LuYO₄ in Cm
functional: MACE-MPA-0 (machine-learned potential)
remark: without LO-TO splitting
highest-frequency Γ mode without LO–TO splitting: 888 1/cm

MgPt₂ in Fd3̄m
functional: DFT (LDA)
remark: without LO-TO splitting
highest-frequency Γ mode without LO–TO splitting: 281 1/cm

Co₅SnAs₂ in Immm
functional: DFT-PBEsol
remark: without LO-TO splitting
highest-frequency Γ mode without LO–TO splitting: 329 1/cm

Tl₃MnCl₅ in I4/mcm
functional: HISS
remark: without LO-TO splitting
highest-frequency Γ mode without LO–TO splitting: 296 1/cm

Pd2C in I4/mcm
functional: DFT (r2SCAN)
remark: doubtful; without LO-TO splitting
highest-frequency Γ mode without LO–TO splitting: 248 1/cm

V₅CuCo₄ in P4/mmm
functional: DFT (r2SCAN)
remark: without LO-TO splitting
highest-frequency Γ mode without LO–TO splitting: 305 1/cm

YScSb in P4/nmm
functional: DFT-PBEsol
remark: without LO-TO splitting
highest-frequency Γ mode without LO–TO splitting: 256 1/cm

Mg₃Cu₄Ga in I4/mmm
functional: DFT-PBEsol
remark: without LO-TO splitting
highest-frequency Γ mode without LO–TO splitting: 299 1/cm